Simulation summary

Q: What does DFT-r2SCAN give for Be2Zr (I4_1/amd)?
A: The shear modulus of elasticity is 40 GPa and the E is 108 GPa.

Task: estimate the DD-RSH-CAM with spin-orbit coupling result for MgInAlSiO6 (P21).
Answer: computed difference between the lowest direct and fundamental band gaps (E_dir − Eg) in DD-RSH-CAM 0.00 eV

Task: estimate the DFT-r2SCAN result for the (123) surface of Cu2ZnHfTe4 (I-4) (remark: may be polar).
Answer: surface formation energy 0.29 J/m^2

Task: estimate the DFT-r2SCAN result for W3TeS5 (Pnma).
Answer: enthalpy of formation -0.76 eV atom⁻¹

Task: estimate the DFT-r2SCAN result for KBiO3 (potassium bismuthate) (Fd-3m).
Answer: V/N 16.6 Å3/atom

Q: What does DFT-r2SCAN give for Zr4HgN3 (01-12) (R3m)?
A: The surface formation energy is 1.74 J/m^2.

Task: estimate the DFT-r2SCAN result for neutral V(Pd) in Pd17Sr7 (P-43m).
Answer: vacancy-induced change in total magnetic moment 0.00 μB

Task: estimate the r2SCAN+U result for TaMn2Li3O6 (Fddd).
Answer: bulk modulus B 115 GPa

Q: What does DFT-r2SCAN give for ZnB2O4 (zinc metaborate) (R-3)?
A: The magnetic moment per atom is 0.00 μB per atom.

Q: What does DFT-r2SCAN give for DyMn4Al8 (I4/mmm)?
A: The enthalpy of formation is -0.37 eV atom⁻¹.

Task: estimate the rev-vdW-DF2 result for Zr2Rb2S3 (R-3m).
Answer: interlayer slip barrier per unit area 0.06 meV/Å^2 and interlayer sliding barrier (at the harder gap if there are two) 0.06 meV/Å^2

Q: What does DFT-PBEsol give for ScPdSn (F-43m)?
A: The bulk modulus B is 105 GPa.

Task: estimate the DFT-r2SCAN result for NbZrSi (I4/mmm).
Answer: shear modulus of elasticity 64.8 GPa and E 171 GPa

Task: estimate the r2SCAN+rVV10 result for Bi2SnCd (001) (I-42d).
Answer: surface formation energy 0.50 J/m^2

Task: estimate the DFT-r2SCAN result for ReWTa4B4 (P4/m).
Answer: V/N 12.0 Å3/atom

Q: What does r2SCAN+rVV10 give for In8Cs7Sb8As3Te (P2_1)?
A: The mass per unit volume is 5.14 g/cm³, the formation energy with respect to competing phases is 23 meV per atom and the cohesive energy (E_coh) is 2.79 eV atom⁻¹.

Task: estimate the DFT-r2SCAN result for Nb6AsSeS6 (P-6).
Answer: enthalpy of formation -1.16 eV atom⁻¹

Q: What does DFT-r2SCAN give for Zn3CuMg2 (11-20) (P6_3/mmc)?
A: The surface formation energy is 1.26 J/m^2.

Task: estimate the r2SCAN+rVV10 result for Fe3Na3Te2O12 (Ia-3d).
Answer: V/N 12.2 Å3/atom

Q: What does DFT-r2SCAN give for PdSrO3 (Pbca)?
A: The enthalpy of formation is -1.64 eV atom⁻¹.

Task: estimate the DFT-r2SCAN result for YCoGe2 (Cmcm).
Answer: mass per unit volume 6.95 g/cm³, formation energy with respect to competing phases 2 meV per atom, cohesive energy (E_coh) 4.76 eV atom⁻¹ and density of states at the Fermi level 0.43 per eV per atom

Task: estimate the DFT-r2SCAN result for Hf16Ni31HgAl16 (Cm).
Answer: E 130 GPa

Task: estimate the DFT-r2SCAN result for ThPt2O6 (P-31m).
Answer: magnetic moment per atom 0.00 μB per atom

Task: estimate the r2SCAN+rVV10 result for BiSb3Te6 (R-3m).
Answer: bulk modulus B 30 GPa
Experiment gives Bi0.5Sb1.5Te3 (alloy, R-3m) a bulk modulus of 43.7 GPa (initial sample before powdering, 4 mass% excess Te, ultrasonic).

Task: estimate the DFT-r2SCAN result for HfScCaN3 (P3_112).
Answer: bulk modulus B 184 GPa

Q: What does DFT-r2SCAN give for SrCuMgGaSe4 (I-4)?
A: The mass per unit volume is 4.80 g/cm³, the formation energy with respect to competing phases is 89 meV per atom and the cohesive energy (E_coh) is 3.70 eV atom⁻¹.

Task: estimate the DFT-HSE06 result for SbF5 (antimony pentafluoride) (C2/c).
Answer: computed E_gap 6.31 eV

Task: estimate the r2SCAN+rVV10 result for cubic zinc telluride.
Answer: shear modulus of elasticity 25 GPa and E 65 GPa
When it is measured, the shear modulus is 23.5 GPa and the Young's modulus is 64 GPa (zincblende, isotropic polycrystal average).

Q: What does DFT-r2SCAN give for WSc7N9 (P312)?
A: The mass per unit volume is 5.25 g/cm³, the formation energy with respect to competing phases is 70 meV per atom and the cohesive energy (E_coh) is 6.46 eV atom⁻¹.

Q: What does DFT-r2SCAN give for Y5Pd13 (Pm)?
A: The computed E_gap is 0.00 eV.

Task: estimate the DFT-r2SCAN result for Ru3Y2Si3 (P4/nmm).
Answer: shear modulus of elasticity 76 GPa and E 193 GPa

Task: estimate the G0W0@r2SCAN result for BaCaY2F10 (I4/mmm).
Answer: one-shot GW band gap 10.89 eV